Simulation summary

Compound  Symmetry  Case  Method  Remark  Result
Ga7AlAs8  F-43m  Mo at an interstitial site, atomically ordered alloy  DD-RSH-CAM  a lower state may be missing; this method missed its lab check on levels  zero-phonon line energy E_ZPL for capture of a hole by the defect with charge 0 0.91 eV
InAl3As4  P-43m  vanadium replacing In, atomically ordered alloy  DD-RSH-CAM  this method missed its lab check on levels  zero-phonon line energy E_ZPL for capture of a hole by the defect with charge -1 1.37 eV; lattice reorganization energy λ (h⁺ capture, initial q = -1) 0.22 eV; avg. phonon energy (h⁺ capture at q = -1) 30 meV; HR factor S, lower limit (h⁺ capture, charge state -1) 7.5; classical NMP hole-capture barrier (initial charge state -1) 1.48 eV; luminescence band maximum for radiative capture of a hole by the defect with charge -1 1.15 eV
Al7BN8  Cm  Ag on B's site, an ordered alloy  r2SCAN with HSE06 band edges  -  ZPL energy for electron capture by the -1 charge state 2.82 eV; Franck–Condon relaxation energy on electron trapping by the -1 charge state 0.60 eV; ⟨ħω⟩ (e⁻ capture, initial q = -1) 77 meV; lower-bound estimate of the Huang–Rhys parameter S for electron trapping in charge state -1 7.7; configuration-coordinate crossing-point barrier for electron capture by the -1 charge state 2.08 eV; emission bandwidth at 300 K for electron capture by a center of charge -1 0.53 eV
Si2CN4  Aea2  Ta replacing Si  HSE06 hybrid DFT  this method missed its lab check on levels  zero-phonon line energy E_ZPL for capture of a hole by the defect with charge 0 3.22 eV; lattice reorganization energy λ (h⁺ capture, initial q = 0) 0.91 eV; avg. phonon energy (h⁺ capture at q = 0) 102 meV; classical NMP hole-capture barrier (initial charge state 0) 1.46 eV; luminescence band maximum for radiative capture of a hole by the defect with charge 0 2.31 eV; spectral width of the emission at T = 300 K (h⁺ capture, initial q = 0) 0.73 eV
cubic Sc2O3  -  Ru replacing Sc, Wyckoff 8a site, 6-fold coordinated by O, mean neighbour distance 2.12 Å  DD-RSH-CAM  -  ZPL energy for electron capture by the +1 charge state 3.77 eV; Franck–Condon relaxation energy on electron trapping by the +1 charge state 1.12 eV; ⟨ħω⟩ (e⁻ capture, initial q = +1) 80 meV; lower-bound estimate of the Huang–Rhys parameter S for electron trapping in charge state +1 13.9; configuration-coordinate crossing-point barrier for electron capture by the +1 charge state 1.57 eV; free-to-bound emission peak (radiative electron capture, initial q = +1) 2.65 eV
WO3  P21/c  Br replacing O, 4e site, 2-fold W coordination, ⟨d⟩ = 1.97 Å  HSE06 hybrid DFT  a lower state may be missing; an unsure finite-size correction; the carriers may be the host's own; a charge may not be stable; this method missed its lab check on levels  ZPL energy for electron capture by the +6 charge state 2.63 eV; Franck–Condon relaxation energy on electron trapping by the +6 charge state 0.77 eV; free-to-bound emission peak (radiative electron capture, initial q = +6) 1.85 eV; emission bandwidth at 300 K for electron capture by a center of charge +6 0.55 eV
luzonite Ga3AlAs4  P-43m  Ti on Al's site, an ordered alloy  DD-RSH-CAM  this method missed its lab check on levels  zero-phonon line energy E_ZPL for capture of a hole by the defect with charge -1 1.26 eV; lattice reorganization energy λ (h⁺ capture, initial q = -1) 0.11 eV; avg. phonon energy (h⁺ capture at q = -1) 27 meV; HR factor S, lower limit (h⁺ capture, charge state -1) 4.2; classical NMP hole-capture barrier (initial charge state -1) 2.94 eV; luminescence band maximum for radiative capture of a hole by the defect with charge -1 1.15 eV
GaAl7N8  Cm  Br replacing N, at the 4b lattice site of an ordered alloy, surrounded by 3 aluminum and 1 gallium atoms averaging 1.90 Å from the site  DD-RSH-CAM  -  zero-phonon line energy E_ZPL for capture of a hole by the defect with charge +1 4.88 eV; lattice reorganization energy λ (h⁺ capture, initial q = +1) 1.18 eV; avg. phonon energy (h⁺ capture at q = +1) 75 meV; HR factor S, lower limit (h⁺ capture, charge state +1) 15.8; classical NMP hole-capture barrier (initial charge state +1) 2.88 eV; luminescence band maximum for radiative capture of a hole by the defect with charge +1 3.69 eV
YAG (Y3Al5O12)  Ia-3d  Re replacing Y  r2SCAN with HSE06 band edges  -  ZPL energy for electron capture by the +2 charge state 3.60 eV; Franck–Condon relaxation energy on electron trapping by the +2 charge state 0.83 eV; ⟨ħω⟩ (e⁻ capture, initial q = +2) 79 meV; lower-bound estimate of the Huang–Rhys parameter S for electron trapping in charge state +2 10.5; configuration-coordinate crossing-point barrier for electron capture by the +2 charge state 2.32 eV; emission bandwidth at 300 K for electron capture by a center of charge +2 0.63 eV
InAl3P4  P-43m  Ti on Al's site, an ordered alloy  r2SCAN with HSE06 band edges  this method missed its lab check on levels  ZPL energy for electron capture by the +1 charge state 1.25 eV; Franck–Condon relaxation energy on electron trapping by the +1 charge state 0.17 eV; ⟨ħω⟩ (e⁻ capture, initial q = +1) 43 meV; lower-bound estimate of the Huang–Rhys parameter S for electron trapping in charge state +1 3.9; configuration-coordinate crossing-point barrier for electron capture by the +1 charge state 1.75 eV; emission bandwidth at 300 K for electron capture by a center of charge +1 0.24 eV
HfSiO4  I41/amd  Mn on Si's site  DD-RSH-CAM  this method missed its lab check on levels  zero-phonon line energy E_ZPL for capture of a hole by the defect with charge -2 5.11 eV; lattice reorganization energy λ (h⁺ capture, initial q = -2) 1.51 eV; avg. phonon energy (h⁺ capture at q = -2) 87 meV; HR factor S, lower limit (h⁺ capture, charge state -2) 17.4; classical NMP hole-capture barrier (initial charge state -2) 2.13 eV; luminescence band maximum for radiative capture of a hole by the defect with charge -2 3.60 eV
α-MoTe2  -  Au replacing Mo  r2SCAN+rVV10 with HSE06 band edges  -  zero-phonon line energy E_ZPL for capture of a hole by the defect with charge -1 0.73 eV; lattice reorganization energy λ (h⁺ capture, initial q = -1) 0.04 eV; spectral width of the emission at T = 300 K (h⁺ capture, initial q = -1) 0.11 eV
rhombohedral BaTiO3  -  Nb replacing Ti  r2SCAN with HSE06 band edges + a polaron self-interaction correction  this method missed its lab check on levels  zero-phonon line energy E_ZPL for capture of a hole by the defect with charge 0 3.52 eV; lattice reorganization energy λ (h⁺ capture, initial q = 0) 0.49 eV; avg. phonon energy (h⁺ capture at q = 0) 74 meV; HR factor S, lower limit (h⁺ capture, charge state 0) 6.6; classical NMP hole-capture barrier (initial charge state 0) 4.71 eV; spectral width of the emission at T = 300 K (h⁺ capture, initial q = 0) 0.47 eV
HfZrO4  Cmmm  Li on Zr's site  r2SCAN with HSE06 band edges + a polaron self-interaction correction  -  ZPL energy for electron capture by the -2 charge state 4.10 eV; Franck–Condon relaxation energy on electron trapping by the -2 charge state 1.55 eV; ⟨ħω⟩ (e⁻ capture, initial q = -2) 54 meV; lower-bound estimate of the Huang–Rhys parameter S for electron trapping in charge state -2 28.8; configuration-coordinate crossing-point barrier for electron capture by the -2 charge state 1.05 eV; emission bandwidth at 300 K for electron capture by a center of charge -2 0.77 eV
GaAlSb2  P-4m2  Ru on Ga's site, an ordered alloy  r2SCAN+rVV10 with HSE06 band edges  -  zero-phonon line energy E_ZPL for capture of a hole by the defect with charge 0 0.55 eV
Zn4SeS3  P-43m  Sn replacing S, atomically ordered alloy  r2SCAN with HSE06 band edges  -  ZPL energy for electron capture by the +1 charge state 1.77 eV; Franck–Condon relaxation energy on electron trapping by the +1 charge state 0.46 eV; ⟨ħω⟩ (e⁻ capture, initial q = +1) 21 meV; lower-bound estimate of the Huang–Rhys parameter S for electron trapping in charge state +1 22.0; configuration-coordinate crossing-point barrier for electron capture by the +1 charge state 0.93 eV; emission bandwidth at 300 K for electron capture by a center of charge +1 0.37 eV
GeAsSe  Pnna  Au at an interstitial site  r2SCAN+rVV10 with HSE06 band edges  a lower state may be missing  zero-phonon line energy E_ZPL for capture of a hole by the defect with charge -1 1.46 eV; lattice reorganization energy λ (h⁺ capture, initial q = -1) 0.33 eV; spectral width of the emission at T = 300 K (h⁺ capture, initial q = -1) 0.31 eV
CdI2-type HfS2  -  Bi replacing S  HSE06 hybrid DFT  a charge may not be stable; not checked against measurements  zero-phonon line energy E_ZPL for capture of a hole by the defect with charge -1 1.35 eV; lattice reorganization energy λ (h⁺ capture, initial q = -1) 0.41 eV; avg. phonon energy (h⁺ capture at q = -1) 23 meV; HR factor S, lower limit (h⁺ capture, charge state -1) 17.6; classical NMP hole-capture barrier (initial charge state -1) 0.54 eV; luminescence band maximum for radiative capture of a hole by the defect with charge -1 0.94 eV
B-Nb2O5  C2/c  Ni on Nb's site  HSE06 hybrid DFT  this method missed its lab check on levels  ZPL energy for electron capture by the -2 charge state 2.47 eV; Franck–Condon relaxation energy on electron trapping by the -2 charge state 1.77 eV; ⟨ħω⟩ (e⁻ capture, initial q = -2) 56 meV; lower-bound estimate of the Huang–Rhys parameter S for electron trapping in charge state -2 31.5; configuration-coordinate crossing-point barrier for electron capture by the -2 charge state 0.07 eV
MgZnSe2  P-4m2  Mo replacing Mg, atomically ordered alloy  r2SCAN+rVV10 with HSE06 band edges  -  ZPL energy for electron capture by the +2 charge state 1.74 eV; Franck–Condon relaxation energy on electron trapping by the +2 charge state 0.42 eV; ⟨ħω⟩ (e⁻ capture, initial q = +2) 22 meV; lower-bound estimate of the Huang–Rhys parameter S for electron trapping in charge state +2 18.7; configuration-coordinate crossing-point barrier for electron capture by the +2 charge state 1.04 eV; emission bandwidth at 300 K for electron capture by a center of charge +2 0.36 eV
Ge4SeS3  P-1  Sb replacing S, ordered alloy, Wyckoff position 2i, coordinated by 3 Ge at an average distance of 2.44 Å  HSE06 hybrid DFT  may be too deep; a charge may not be stable; not checked against measurements  ZPL energy for electron capture by the 0 charge state 1.20 eV; Franck–Condon relaxation energy on electron trapping by the 0 charge state 0.25 eV; ⟨ħω⟩ (e⁻ capture, initial q = 0) 19 meV; lower-bound estimate of the Huang–Rhys parameter S for electron trapping in charge state 0 13.2; configuration-coordinate crossing-point barrier for electron capture by the 0 charge state 0.92 eV; free-to-bound emission peak (radiative electron capture, initial q = 0) 0.96 eV
zircon (ZrSiO4)  -  Li replacing Zr  r2SCAN with HSE06 band edges + a polaron self-interaction correction  an unsure finite-size correction; a charge may not be stable  ZPL energy for electron capture by the -2 charge state 4.46 eV; Franck–Condon relaxation energy on electron trapping by the -2 charge state 1.25 eV; ⟨ħω⟩ (e⁻ capture, initial q = -2) 81 meV; lower-bound estimate of the Huang–Rhys parameter S for electron trapping in charge state -2 15.4; configuration-coordinate crossing-point barrier for electron capture by the -2 charge state 2.05 eV; emission bandwidth at 300 K for electron capture by a center of charge -2 0.78 eV
rhombohedral perovskite LaAlO3  -  Fe at an interstitial site  r2SCAN with HSE06 band edges  a lower state may be missing  zero-phonon line energy E_ZPL for capture of a hole by the defect with charge +1 2.85 eV; lattice reorganization energy λ (h⁺ capture, initial q = +1) 0.85 eV; avg. phonon energy (h⁺ capture at q = +1) 61 meV; HR factor S, lower limit (h⁺ capture, charge state +1) 14.0; classical NMP hole-capture barrier (initial charge state +1) 1.17 eV; spectral width of the emission at T = 300 K (h⁺ capture, initial q = +1) 0.59 eV
sphalerite ZnSe  -  Bi replacing Se  DD-RSH-CAM  this method missed its lab check on levels  zero-phonon line energy E_ZPL for capture of a hole by the defect with charge -1 1.60 eV; lattice reorganization energy λ (h⁺ capture, initial q = -1) 0.38 eV; avg. phonon energy (h⁺ capture at q = -1) 23 meV; HR factor S, lower limit (h⁺ capture, charge state -1) 16.6; classical NMP hole-capture barrier (initial charge state -1) 0.96 eV; luminescence band maximum for radiative capture of a hole by the defect with charge -1 1.21 eV
galena (PbS)  Fm-3m  Ru at an interstitial site  r2SCAN+rVV10 with HSE06 band edges  a lower state may be missing; this method missed its lab check on levels  zero-phonon line energy E_ZPL for capture of a hole by the defect with charge +1 0.45 eV; lattice reorganization energy λ (h⁺ capture, initial q = +1) 0.46 eV; avg. phonon energy (h⁺ capture at q = +1) 17 meV; HR factor S, lower limit (h⁺ capture, charge state +1) 27.8; classical NMP hole-capture barrier (initial charge state +1) 0.00 eV
zinc-blende GaSb  F-43m  interstitial Fe  r2SCAN+rVV10 with HSE06 band edges  an unsure finite-size correction; a lower state may be missing  zero-phonon line energy E_ZPL for capture of a hole by the defect with charge 0 0.71 eV
MgAl2O4 spinel  Fd-3m  Se on O's site  DD-RSH-CAM  a charge may not be stable  ZPL energy for electron capture by the +1 charge state 5.84 eV; Franck–Condon relaxation energy on electron trapping by the +1 charge state 1.30 eV; ⟨ħω⟩ (e⁻ capture, initial q = +1) 76 meV; lower-bound estimate of the Huang–Rhys parameter S for electron trapping in charge state +1 17.2; configuration-coordinate crossing-point barrier for electron capture by the +1 charge state 3.97 eV; free-to-bound emission peak (radiative electron capture, initial q = +1) 4.54 eV
MgZn3Se4  P-43m  P at an interstitial site, atomically ordered alloy  HSE06 hybrid DFT  a lower state may be missing; a charge may not be stable; this method missed its lab check on levels  zero-phonon line energy E_ZPL for capture of a hole by the defect with charge 0 1.61 eV; lattice reorganization energy λ (h⁺ capture, initial q = 0) 1.37 eV
Al2SbAs  P-4m2  Mo at an interstitial site, atomically ordered alloy  DD-RSH-CAM  a lower state may be missing; this method missed its lab check on levels  zero-phonon line energy E_ZPL for capture of a hole by the defect with charge 0 0.91 eV; lattice reorganization energy λ (h⁺ capture, initial q = 0) 0.14 eV; avg. phonon energy (h⁺ capture at q = 0) 34 meV; HR factor S, lower limit (h⁺ capture, charge state 0) 4.1; classical NMP hole-capture barrier (initial charge state 0) 1.05 eV; luminescence band maximum for radiative capture of a hole by the defect with charge 0 0.77 eV
MgZn7Se8  F-43m  Fe replacing Zn, ordered-alloy host, Wyckoff position 24g, coordinated by 4 Se atoms (mean bond length 2.46 Å)  DD-RSH-CAM  this method missed its lab check on levels  ZPL energy for electron capture by the +1 charge state 2.55 eV; Franck–Condon relaxation energy on electron trapping by the +1 charge state 0.31 eV; ⟨ħω⟩ (e⁻ capture, initial q = +1) 28 meV; lower-bound estimate of the Huang–Rhys parameter S for electron trapping in charge state +1 11.2; configuration-coordinate crossing-point barrier for electron capture by the +1 charge state 3.97 eV; free-to-bound emission peak (radiative electron capture, initial q = +1) 2.24 eV
MgZnO2  Pmc21  Pt replacing Zn, atomically ordered alloy  r2SCAN with HSE06 band edges  -  zero-phonon line energy E_ZPL for capture of a hole by the defect with charge 0 2.37 eV; lattice reorganization energy λ (h⁺ capture, initial q = 0) 1.22 eV; classical NMP hole-capture barrier (initial charge state 0) 0.27 eV
GaAl3P4  P-43m  Hf replacing Al, atomically ordered alloy  DD-RSH-CAM  this method missed its lab check on levels  zero-phonon line energy E_ZPL for capture of a hole by the defect with charge 0 1.95 eV; lattice reorganization energy λ (h⁺ capture, initial q = 0) 0.11 eV; luminescence band maximum for radiative capture of a hole by the defect with charge 0 1.84 eV; spectral width of the emission at T = 300 K (h⁺ capture, initial q = 0) 0.18 eV